{"compound": "Mg3Ag4Sn (112)", "space_group": "P4/mmm, tetragonal", "method": "r2SCAN meta-GGA", "surface formation energy [J m-2]": 0.76}
{"compound": "LuAg8Mg16Ga7Te32 (110)", "space_group": "I-42m, tetragonal", "method": "r2SCAN meta-GGA", "surface formation energy [J m-2]": 0.33}
{"compound": "Cu16Al15SbSe16S16 (201)", "space_group": "C2, monoclinic", "method": "r2SCAN meta-GGA", "surface formation energy [J m-2]": 0.49}
{"compound": "Ce5Sn3 (101)", "space_group": "I4/mcm, tetragonal", "method": "r2SCAN+rVV10", "surface formation energy [J m-2]": 1.22}
{"compound": "Ti13Co8Al9 (21-31)", "space_group": "R3m, rhombohedral", "method": "r2SCAN meta-GGA", "surface formation energy [J m-2]": 2.35}
{"compound": "V7Mo", "space_group": "R-3m", "system": "(10-11) surface", "method": "r2SCAN meta-GGA", "surface formation energy [J m-2]": 2.53}
{"compound": "RuRh4 (01-12)", "space_group": "R-3m, rhombohedral", "method": "r2SCAN meta-GGA", "surface formation energy [J m-2]": 2.57}
{"compound": "MgGa(HAsO4)(AsO4)·2H2O (001)", "space_group": "P21, monoclinic", "method": "r2SCAN+rVV10", "surface formation energy [J m-2]": 0.72}
{"compound": "Ca2LaGe4 (112)", "space_group": "Immm, orthorhombic", "method": "r2SCAN meta-GGA", "surface formation energy [J m-2]": 0.62}
{"compound": "KBaTa2O6", "space_group": "Fm-3m", "system": "(100) surface", "method": "r2SCAN+rVV10", "surface formation energy [J m-2]": 1.39}
{"compound": "ZrCoSn (20-21)", "space_group": "P-62m, hexagonal", "method": "r2SCAN meta-GGA", "surface formation energy [J m-2]": 1.64}
{"compound": "LiCd2InSe4", "space_group": "Pmn21", "system": "(100) surface", "method": "r2SCAN meta-GGA", "surface formation energy [J m-2]": 0.38}